| crystal | symmetry | system | theory | remark | result |
|---|---|---|---|---|---|
| Rh(CH2CHCHCH2)* → Rh(CH2CHCHCH)* + H* on Rh(111) | - | - | rev-vdW-DF2 | - | C-H bond length in the transition state (breaking bond) 1.60 Å; imaginary frequency of the transition state (magnitude, rigid slab) 803 cm⁻¹; net adsorbate charge at the transition state from Bader analysis -0.13 e; E_ZPE(TS) − E_ZPE(IS) -0.18 eV |
| pre-reactive complex for the protonolysis reaction RhCl3 + HCOOH → Rh(HCOO)Cl2 + HCl in the gas phase | - | spin multiplicity 1 | ωB97X-D3(BJ) | - | r_Rh–Cl (bond cleaved in the reaction) 2.21 Å; Rh-Cl MBO (bond broken on reaction) 0.96; r_H–O (bond cleaved in the reaction) 0.99 Å; H-O MBO (bond broken on reaction) 0.87; separation of the rhodium and oxygen atoms between which the reaction forms a bond 2.11 Å; Mayer bond order of the Rh–O bond formed in the reaction 0.32 |
| the reaction CH2* + O* → CH* + OH* on Mo(110) | - | - | harmonic transition-state theory on RPBE//rev-vdW-DF2 | - | log10 of the forward rate constant in s⁻¹ at 200 °C, per site at unit coverages 1.0; log10 of the forward rate constant in s⁻¹ at 300 °C, per site at unit coverages 3.0; log10 of the forward rate constant in s⁻¹ at 400 °C, per site at unit coverages 4.4; base-10 logarithm of the per-site reverse rate constant in s⁻¹ at 300 °C and unit coverages 7.0 |
| gas-phase dissociative ionization e⁻ + Ir(C5Me5)(CO)2 → Ir(C5Me5)(CO)⁺ + CO + 2 e⁻ | - | - | r2SCAN-D4//ωB97X-D3(BJ) | not checked against measurements | thermochemical threshold at 0 K 9.23 eV |
| a-InGaZnO4 (cooling rate 3 K/ps) | - | mean spectrum of 8 random O atoms, defect-free, melt-quenched sample 2, broadened by 1 eV, energy scale aligned to the experimental peak of ZnO | r2SCAN with a full core hole | not checked against measurements; a learned potential made the glass | σ_peak (O K-edge absorption, 1st of 2 peaks) 0.97 Mb; σ_abs at O K-edge peak 2 of 2 0.81 Mb |
| (2×1) phase of H-covered Si(001) | - | reaction AsH3(g) + H* → AsH2* + H2(g) (exchange with a surface group; the two bonds swap partners) at a surface Si atom, 2.36 nm² supercell | transition-state theory on HSE06-D3(BJ)//r2SCAN+rVV10 | not checked against measurements | log10 of the number of barrier crossings per second per free site from the gas at 1 Torr, 400 °C -10.3; log10 of the number of barrier crossings per second per free site from the gas at 1 Torr, 600 °C -7.2; log10 of the number of barrier crossings per second per free site from the gas at 1 Torr, 800 °C -5.2; log10 of the number of barrier crossings per second per free site from the gas at 1 Torr, 1000 °C -3.8; lg(k/s⁻¹), adsorbed state → TS, at 400 °C -2.9; lg(k/s⁻¹), adsorbed state → TS, at 600 °C 0.5 |
| La,Cl-codoped polar orthorhombic ZrO2 (Pca2₁) with La on 3.12% of cation sites and Cl on 1.56% of anion sites | - | σ = 0, Zr31LaO63Cl SQS (one configuration), monodomain, direction 1 = longest axis, direction 3 = +P defined from the fluorite structure | DFT (PBEsol) | not checked against measurements | elastic modulus C11 341 GPa; elastic modulus C22 353 GPa; elastic modulus C33 346 GPa; elastic modulus C23 120 GPa; elastic modulus C13 102 GPa; elastic modulus C12 138 GPa |
| Ag5Pb2O6 | P-31m | r2SCAN structure | LAK + Boltzmann transport with a constant mean free path | not checked against measurements | three-axis average of the transverse orbital MR at a field-mean free path product of 100 T nm 0.14 %; three-axis average of the transverse orbital MR at a field-mean free path product of 1000 T nm 10 %; longitudinal Lorentz-force magnetoresistance Δρ/ρ0 (three-axis mean, B × mean free path = 100 T nm) 0.008 %; longitudinal Lorentz-force magnetoresistance Δρ/ρ0 (three-axis mean, B × mean free path = 1000 T nm) 0.37 % |
| gaseous HfF2(OH) | - | name: difluoro(hydroxo)hafnium | binary-encounter-Bethe (BEB) theory on Hartree-Fock orbitals with an ωB97M-V threshold | not checked against measurements; Hartree-Fock's electronic state may differ from DFT's | σ_ion (total, electron impact, 50 eV) 6.30 Å²; σ_ion (total, electron impact, 70 eV) 7.13 Å²; σ_ion (total, electron impact, 100 eV) 7.40 Å²; σ_ion (total, electron impact, 200 eV) 6.53 Å²; σ_ion (total, electron impact, 500 eV) 4.19 Å²; σ_ion (total, electron impact, 1000 eV) 2.64 Å² |
| monoclinic HfO2 | P21/c, No. 14 | Sn on the Hf site (Sn_Hf), defects of charge -2 at 1×10²⁰ cm⁻³, no scattering by free electrons or holes, mean over crystal directions | PBEsol (partly with r2SCAN force constants) + T-matrix and Boltzmann transport | the same calculation in r2SCAN missed its lab check on dopants that give free carriers; the defect's scattering is probably a little low; the host's anharmonic force constants fit less well than usual | phonon thermal conductivity at 300 K with defect-induced force-constant changes but no mass difference 10.5 W m-1 K-1 |
| monoclinic (P21/c) Hf0.5Zr0.5O2 with La on 3.12% of the cation sites, Al on 3.12% of the cation sites and compensating vacancies on 1.56% of the O sites | - | stress-free, one quasi-random Hf15Zr15LaAlO63 cell | hybrid DFT (HSE06) | not checked against measurements | calculated VBM–CBM gap (counting any defect levels) 5.09 eV |
| GaN:B (8.33 cat%), layered hexagonal structure with the layers fixed flat | - | Ga44B4N48 SQS supercell, one configuration, coherent with wurtzite (0001) at 0% biaxial strain | HSE06 on r2SCAN+rVV10 geometries | not checked against measurements | energy relative to the wurtzite film 476.2 meV per formula unit |
| 2H-WSe2 | - | Nb–N defect pair (Nb_W–N_Se), 2H polytype, at the measured lattice, charge 0, Cs symmetry, local vibrational mode: the 3rd highest of 3 | DFT (r2SCAN) | - | fraction of the mode's kinetic energy localized on the defect's N atom 0.97; vibration angle of the defect's N atom with respect to the c-axis 86 ° |
| reaction Mo(CO)2(PH3)(g) → Mo(CO)(PH3)(g) + CO(g) | - | - | B2GP-PLYP-D3(BJ)//ωB97X-D3(BJ) | not checked against measurements; a ground state's spin is unsure | bond cleavage energy at 0 K 2.83 eV |
| interstitial Bi in amorphous Si3N4 | - | net charge 0, mean of per-cell minimum-energy sites | PBEsol on r2SCAN geometries | not checked against measurements; a learned potential made the glass; the guest binds to a flaw of the glass in some cells; charge or spin leaves the guest in some cells; this method may prefer other sites | E_sol vs. bulk Bi 3.46 eV; solution energy relative to a free Bi atom 0.56 eV |
| HF-promoted aqueous hydrolysis of the Si-Si bond of Si(SiH3)(OH)2-SiH3 (Si cluster model) | - | 3 more waters included explicitly, 1 mol dm⁻³ etchant, proceeds directly with no adduct | DLPNO-CCSD(T)/CBS//B3LYP-D4 plus ωB97M-V/SMD solvation | this method missed its lab check | reactant-complex free energy at 25 °C, referenced to the free reactants 30.9 kJ/mol; Gibbs free energy of TS1 (Si–O formation, Si–Si cleavage and H transfer) relative to the separated reactants at 25 °C 112.9 kJ/mol; relative Gibbs energy ΔG of the intermediate (bond cleaved, incoming group bound to the central atom, 25 °C, separated reactants as zero) 109.5 kJ/mol; G_rel of the 2nd TS (2 H transfers, T = 25 °C, zero at isolated reactants) 110.6 kJ/mol; relative Gibbs energy of the post-reaction complex (25 °C, separated reactants as zero) -79.8 kJ/mol |
| 0.25 ML O(fcc)/Ir(111)-(2×2) | - | surface Ir atom (bonded to O and 9 Ir, and to Cl of the adsorbate; 1.2 Å below the adsorbate-free surface's top heavy atom; one of 3 alike) beside reacted ClF3 (split into Cl (on Ir) and 3 × F (on Ir)), surface coverage 0.98 nm⁻² | RPBE ΔSCF on r2SCAN+rVV10 geometries | its lab check passed, but had no case like this; other products may be lower | iridium 4f7/2 electron binding energy below the Fermi level after calibration against a single experimental peak 60.80 eV; iridium 4f7/2 core-electron binding energy shift (ΔCEBE) from the same level in the substrate -0.01 eV |
| polar orthorhombic Hf0.5Zr0.5O2 with Ce substituting for 9.38% of the cations | - | no applied stress, one SQS realization with cell contents Zr15Hf14Ce3O64 | r2SCAN+rVV10 | not checked against measurements | ε∞ (mean) 5.10 |
| cyclopentadiene adsorbed on Ru(10-15) | - | - | rev-vdW-DF2 | this method missed its lab check | ΔE_ads (negative for stable adsorption) -2.83 eV; formation energy (reference species: CH4(g), H2(g)) 3.17 eV |
| *CH3CCH2 → *CH3CCH + *H on Al3Ti(110) (Al-terminated) | - | - | r2SCAN+rVV10//rev-vdW-DF2 | not checked against measurements | reaction energy with each species adsorbed separately -0.21 eV |
| amorphous oxide of In and Ga in the atomic ratio 3:1 | - | O atom (bonded to 3 In; 2.57 Å from the defect) at interstitial H (charge -1; as a hydroxyl; nearest metals In at 2.6 Å, In at 2.8 Å, In at 2.8 Å, In at 2.9 Å and Ga at 3.0 Å) | LAK on r2SCAN geometries | such values missed their lab check; a learned potential made the glass; the structure isn't a minimum in HSE06; it may ionize in a larger cell; metals trap two of the electrons, and in HSE06 such forms are almost never as stable as charge +1; includes a lasting rearrangement of the glass | oxygen-17 quadrupolar coupling C_Q 4.91 MHz |
| clean Co(0001) | - | surface Co atom (bonded to 9 Co, and to C and N of the adsorbate; level with the adsorbate-free surface's top heavy atom) beside the adsorbed product of the step aniline → NHPh* + H* (aniline dissociates at a bond to H), surface coverage 1.19 nm⁻² | r2SCAN on r2SCAN+rVV10 geometries | the product may have lower forms | ground-state QTAIM charge of Co 0.20 e; Co Bader charge (core-hole state, incl. hole charge) 0.06 e; spin magnetic moment localised on the cobalt site in the ground state (GS) 1.74 Bohr magnetons; Co local spin moment in the core-ionized state 0.36 Bohr magnetons |
| amorphous phase of In-Ga-Zn-O with 3:1:2 cation stoichiometry | - | In atom (bonded to 5 O; 3.98 Å from the defect) at interstitial H (charge -1; as H on metal; nearest metals Zn at 1.8 Å, In at 1.9 Å, Zn at 2.5 Å, In at 2.7 Å and Ga at 3.3 Å) | HSE06 on r2SCAN geometries | such values missed their lab check, which had only other elements; a learned potential made the glass; usually not the lowest form at this charge; includes a lasting rearrangement of the glass | indium-115 quadrupolar coupling C_Q 190 MHz |
| bare W(110) | - | C atom (in C3H9Si; bonded to 3 H and Si) of reacted SiHMe3 (split into C3H9Si (on W) and H (on W)), coverage 0.88 per nm² | PBEsol ΔSCF on r2SCAN+rVV10 geometries | not checked against measurements; other products may be lower | core-level C 1s binding-energy shift (relative to C bonded to 3 H and Si in gaseous SiHMe3, after adding the adsorbate-free surface's work function) -1.25 eV |
| hydroxylated monoclinic ZrO2(-111), with 4.5 bridging OH per nm² | - | N atom (in C11H24HfN3; bonded to H, 2 C and Hf; donating an H bond to O) of reacted HfCp(NMe2)3 (turned into C11H24HfN3 (with H from the slab, on O)), coverage 0.75 per nm² | HSE06 ΔSCF on r2SCAN+rVV10 geometries | not checked against measurements; other products may be lower | N 1s core-level shift relative to N bonded to 2 C and one Hf in gas-phase CpHf(NMe2)3 1.05 eV |
| a (001) superlattice of rutile TiO2 and ZrO2 | - | 5 and 1 cation planes in turn, stress-free, space group Cmcm, the ideal rutile cell's axes a ≤ b, single domain at 0 K and fixed strain | DFT (LDA) | the same calculation in r2SCAN+rVV10 missed its lab check; the rutile cell can't hold a distortion that may lower it; functionals disagree over twofold along one direction; undoped rutile TiO2 comes out much too soft | minimum eigenvalue of the total (electronic + ionic) dielectric tensor 93.5; intermediate principal static relative permittivity 129; static dielectric constant κ along the highest-permittivity principal axis 372 |
| β-phase Si3N4(0001) covered by 6.0 OH and 6.0 NH per nm² | - | reaction O-H* + Ru(cymene)(chd) → O-Ru(chd)(cymene·H)* (Ru(cymene)(chd) = (1,3-cyclohexadiene)(p-cymene)ruthenium), 1.50 nm² slab cell, gas phase at 10 Pa | transition-state theory on optB88-vdW//r2SCAN+rVV10 | r2SCAN+rVV10 missed its lab check on sticking probabilities; a lower path may exist; the saddle may be that of another motion; the slab has a lower form; with estimated vibrations | log10 of the surface reaction rate constant relative to the adsorbed state, k in s⁻¹, T = 250 °C -0.9 |
| R3m InGaZnO4 with F substituted for 1.56% of the O atoms (7.7×10²⁰ cm⁻³) | - | crystal with Ga and Zn in separate layers, periodic array of neutral dopants, site beside 1 Ga and 3 Zn, at the undoped r2SCAN lattice, site symmetry 3m, no spin-orbit coupling | TASK on r2SCAN geometries | not checked against measurements; another form is close in energy, and other methods may prefer it | EF − EC (undoped host with the same number of electrons in jellium) 0.925 eV |
| the gas-phase dissociative electron attachment e⁻ + ZrCp2Cl → ZrCp2 + Cl⁻ | - | - | ωB97M-V//ωB97X-D3(BJ) | not checked against measurements | thermochemical threshold at 0 K 1.69 eV |
| neutral O atom interacting with a neutral Ca atom in vacuum | - | spin treatment: unrestricted, state: lowest found | scalar-relativistic CCSD(T) | unlike r2SCAN's | number of excess majority-spin electrons at a distance of 0.125 Å 2; number of excess majority-spin electrons at a distance of 0.15 Å 2; number of excess majority-spin electrons at a distance of 0.2 Å 2; number of excess majority-spin electrons at a distance of 0.25 Å 2; number of excess majority-spin electrons at a distance of 0.3 Å 2; number of excess majority-spin electrons at a distance of 0.35 Å 2 |
| Mg substituting for Al at the 180° domain wall on (11-20) in wurtzite AlN | - | armchair domain wall, defect charge -1, wall area per defect 107 Å², moving as a flat plane | r2SCAN+rVV10 | not checked against measurements | domain-wall propagation barrier in the absence of the defect, at equal wall area 2.042 eV |
| sapphire (Al2O3) | - | F–Cl defect pair (F_O–Cl_O), charge 0, atom: F with 2 Al at 1.75 to 1.88 Å and 2 O at 2.28 Å, part of the defect | DFT (r2SCAN) | - | F Bader charge q (ground state) -0.95 e |